Calculated properties

Li<sub>3</sub>Gd(BO<sub>3</sub>)<sub>2</sub> [P2<sub>1</sub>/c, no. 14], 300 K by r2SCAN → phonon thermal conductivity (κ<sub>ph</sub>) 3.2 W/m-K, k<sub>L</sub> (no isotope scattering) 3.2 W/m-K, lattice thermal conductivity of a polycrystal with 100 nm grains 2.3 W/m-K, phonon thermal diffusivity 1.3 mm²/s, isochoric volumetric heat capacity 2.56 MJ/(m³ K), heat-capacity-weighted anharmonic phonon linewidth as a percentage of frequency 2.4